GGA-PBEsol run on orthorhombic AsTaO4 (#65), at 3 GPa finished: cell volume per atom = 12 Å3/atom
DFT-LDA run on In2FBr (P4/mmm) finished: cell volume per atom = 27 Å3/atom
PET-OMat-S (machine-learned potential) run on Zr4Al3C6 (P63/mmc), +1% uniaxial strain along [11-20] finished: cell volume per atom = 12 Å3/atom
r2SCAN meta-GGA run on trigonal intermetallic CoPd3Cu2Sn6 (#164), -3% strain applied along the [0001] axis finished: cell volume per atom = 19 Å3/atom
PET-OMat-S (machine-learned potential) run on tetragonal intermetallic Co3Pt2Pd2 (#139) finished: cell volume per atom = 14 Å3/atom
PET-OMAD-S (machine-learned potential) run on hexagonal molybdenum indium telluride Mo3InTe3 (#176), +2% strain applied along the [11-20] axis finished: cell volume per atom = 25 Å3/atom
CHGNet 0.3.0 (machine-learned potential) run on tetragonal YGe2TaO6 (#123), at 12 GPa finished: cell volume per atom = 13 Å3/atom
optB88-vdW run on monoclinic ordered MoSe0.5Te1.5 (#11) finished: cell volume per atom = 26 Å3/atom
GGA-PBE run on tetragonal intermetallic LaPdGa6 (#123), (110) biaxial strain, ε = -1.2% finished: cell volume per atom = 19 Å3/atom
PET-OMat-S (machine-learned potential) run on tetragonal WTeO6 (#99) (remark: doubtful) finished: cell volume per atom = 14 Å3/atom
rev-vdW-DF2 run on hexagonal ordered W0.5Mo0.5Te2 (#187) finished: cell volume per atom = 25 Å3/atom
PET-MAD-S 1.6 (machine-learned potential) run on ZrTiN2 (P-6m2) finished: cell volume per atom = 11 Å3/atom